Task: estimate the r²SCAN+U result for Sr6YFe(BO3)6 (space group #148).
Answer: G-modulus 48 GPa and Young's modulus 122 GPa

Q: What does optB86b-vdW give for CsNdCuTe3 (space group #11)?
A: The E_form is -0.93 eV atom⁻¹.

Task: estimate the r²SCAN result for ScTi4N5 (space group #71).
Answer: G-modulus 195 GPa and Young's modulus 473 GPa

Q: What does r²SCAN give for Ta2MnB2 (space group #127)?
A: The mean atomic volume is 11.2 Å^3/atom.

Q: What does B3LYP give for BaAu2O4 (space group #88)?
A: The E_form is -1.14 eV atom⁻¹.

Task: estimate the r²SCAN result for ordered W0.5Mo1.5N3 (space group #193).
Answer: net magnetic moment μ 0.00 Bohr magnetons per atom

Q: What does r²SCAN+rVV10 give for the (023) surface of Cu2PaTe3 (space group Cmcm)?
A: The vacuum work function is 4.98 eV.

Task: estimate the r²SCAN result for LiRuAlSi (space group #216).
Answer: mean atomic volume 12.7 Å^3/atom

Q: What does r²SCAN+rVV10 give for ScSbS3 (space group #62)?
A: The E_form is -1.23 eV atom⁻¹.

Task: estimate the r²SCAN+rVV10 result for the (11-2) surface of Cs2HgZn2SnTe6 (space group #15).
Answer: E_surf 0.30 J m⁻²

Q: What does PBEsol give for AgTa3O8 (space group P-1)?
A: The calculated lowest direct bandgap is 1.99 eV.

Task: estimate the r²SCAN result for skutterudite-type NiP3.
Answer: electrical resistivity due to phonon scattering at room temperature in the direction of highest conductivity, calculated with r²SCAN 66.43 uOhm cm, resistivity anisotropy ρ_max/ρ_min (r2SCAN) 1.00, r2SCAN electron-phonon resistivity at 77 K in the Ziman approximation 3.96 uOhm cm, r2SCAN phonon-limited TCR at room temperature 0.448 % per K, Drude relaxation time at room temperature (r2SCAN) 10.0 fs and Drude plasma frequency calculated with r2SCAN 2.72 eV

Task: estimate the r²SCAN result for Fe9AsTe7 (space group #99).
Answer: E_form -0.09 eV atom⁻¹

Task: estimate the r²SCAN result for HgZnSiO4 (space group #82).
Answer: hole effective mass in the lightest direction 2.01 m_0, hole effective mass in the heaviest direction 2.80 m_0, energy separation between the VBM and the opposite-spin valence band edge 0.00 eV and splitting between the top two valence bands at the VBM 0.53 eV

Q: What does HSE06, on the structure from r²SCAN+U+rVV10, of the electrons alone, at long wavelengths give for CuAlF5 (space group #15)?
A: The refractive index (RI) is 1.459 and the double refraction is 0.050.

Task: estimate the PBEsol, quasi-harmonic to first order result for MnNiAl2 (space group #123).
Answer: mean linear thermal expansivity at room temperature calculated with the PBEsol functional 10.4 10⁻⁶/K, mean linear CTE (300–1000 K, PBEsol) 11.5 10⁻⁶/K, average Grüneisen parameter at room temperature (PBEsol) 1.56 and isochoric thermal pressure coefficient at room temperature calculated with the PBEsol functional 4.72 MPa/K